(101) surface of α-cristobalite SiO2 with a single-silanol density of 4.9 nm⁻², Ge atom (bonded to 4 F, and to O of the surface) of intact adsorbed GeF4, 0.61 nm⁻² coverage; PBEsol ΔSCF on r²SCAN+rVV10 geometries (remark: not checked against measurements; a 3p hole stands in for the 3d one; at best metastable, as a reacted form is lower); XPS chemical shift of Ge 3d5/2 vs. Ge bonded to 4 F in GeF4(g) -1.83 eV